First-principles data

LAK on r2SCAN geometries gives a Zn atom (bonded to 4 O; 2.67 Å from the defect) at an O vacancy holding one H (charge -1; as H on metal; the missing O was bonded to 1 In, 1 Ga and 2 Zn; nearest metals Ga at 1.9 Å, In at 2.2 Å, Zn at 2.2 Å, Zn at 2.7 Å and Zn at 3.6 Å) in amorphous InGaZnO4 (cooled at 270 K/ps) (remark: such values missed their lab check; a learned potential made the glass; it may ionize in a larger cell; metals trap two of the electrons, and in HSE06 such forms are almost never as stable as charge +1) a quadrupole coupling C_Q of ⁶⁷Zn of -32.7 MHz.